First-principles data

Q: What does r2SCAN meta-GGA give for Y2MgZn4Al3 [P-4m2]?
A: The field gradient Vzz (Y) is 4.01 ×10²¹ V/m², the field gradient's asymmetry (Y) is 0.53, the field gradient Vzz (Mg) is -0.51 ×10²¹ V/m², the field gradient's asymmetry (Mg) is 0.00, the quadrupole coupling size (Mg) is 2.45 MHz and the highest NQR line (Mg) is 0.735 MHz.

Q: What does r2SCAN meta-GGA give for Zr4Ru7P6 [Im-3m]?
A: The interband ε2 (3 eV) is 23 and the interband ε2 (5 eV) is 13.

Task: estimate the r2SCAN+U+rVV10 result for PbVOBr4 [C2].
Answer: formation energy -1.27 eV/atom

Task: estimate the r2SCAN meta-GGA result for Mg3Ag12Zn [P4/mmm].
Answer: absorption of a small sphere in water (400 to 700 nm) 30 μm²/μm³ and absorption of a small sphere in water (700 to 1350 nm) 0.49 μm²/μm³